crystal  space group  case  functional  remark  result
NiTi  P21/m  +2.4% shear strain between [100] and [010]  r²SCAN  -  mean nearest-neighbour distance 2.491 angstrom; minimum distance from Ti to its nearest neighbors 2.491 angstrom; d_max from Ti to its first coordination shell 2.579 angstrom
indium aluminum arsenide InAl5As6  P3m1  -  r²SCAN  -  calculated E_gap 1.48 eV
AgAlO2  P63/mmc  -  AM05  -  calculated E_g^dir 2.668 eV
Ti3Pd5  P4/mmm  +1.5% biaxial strain in the (001) plane  GGA-PBEsol  without LO-TO splitting  highest-frequency Γ mode without LO–TO splitting 265 1/cm